Computed values

We ran HSE06-D3(BJ)//r2SCAN+rVV10 with a CCSD(T) cluster correction on the etch step (*Si)2(*SiH)GeH + H(g) → (*Si)(*SiH)GeH2 + *Si• (H• breaking the Ge-Si back bond, from the Ge side; Ge in place of the reacting Si atom) on Si(100)-(2×1) passivated with one H per dimer atom (two per dimer) (1.18 nm² cell) (remark: not checked against measurements) and found that its reaction energy ΔE$_{r}$ from the isolated reactants to the product is -0.74 eV.
When the decomposition of chemisorbed or physisorbed SiClCH₃ to surface-bound SiCH₃ and Cl on Ni/Si-terminated NiSi(111) is calculated with RPBE//rev-vdW-DF2 (remark: not checked against measurements), the ΔE of reaction with adsorbates at infinite separation is -0.78 eV.
We ran optB88-vdW//rev-vdW-DF2 on the reaction between AlCl₃ and Ni(tmeda)Cl₂ giving AlCl₄ and Ni(tmeda)Cl on the Al/Ni-terminated (110) facet of NiAl (all species adsorbed) (tmeda: tetramethylethylenediamine) (remark: this method puts whole depositions too far uphill) and found that its ΔE of reaction with adsorbates at infinite separation is -0.59 eV.
When the conversion of adsorbed Ti(NH)Cl$_{3}$ to adsorbed Ti(HCl)NCl$_{2}$ on the N/Ti-terminated TiN(100) surface is calculated with optB88-vdW//rev-vdW-DF2 (remark: this method puts whole depositions too far uphill; a bond is so stretched that an adsorbate may be little more than its pieces), the ΔE of reaction with adsorbates at infinite separation is 2.31 eV.